{"formula": "β-Si3N4(0001) with 6.0 NH2/nm² and 6.0 NH/nm²", "case": "band of the symmetric N-H stretch of hydrogen-bonded NH2 bonded to Si (the higher in wavenumber of 2 such; 2 modes per cell) at the reacting site after the step N-MoF5* + NH3 → N-MoF4(NH2)* + HF (earlier: MoF6 binds at N-H and loses F as HF; one surface proton had also moved), lateral cell size 1.5 nm²", "xc": "r2SCAN+rVV10", "remark": "the product may have lower forms", "hydrogen-bond length from H to F or N [Å]": 2.26}